Simulation summary

Crystal & Case & Method & B-centred 2p character of the orbital holding the additional electron in the fragmented anion [%] & Br-centred 4p character of the orbital holding the additional electron in the fragmented anion [%] & B-centred 2s character of the orbital holding the additional electron in the fragmented anion [%] & Proportion of the fragmented anion's extra-electron orbital not accounted for by shells occupied in the isolated atoms [%] & Root-mean-square (RMS) radius of the attached electron's orbital in the fragmented anion [Å] \\
\hline
gaseous BBr3(NHMe2) & name: tribromo(dimethylamine)boron & ωB97M-V//ωB97X-D3(BJ) & 47 & 23 & 15 & 11 & 1.8 \\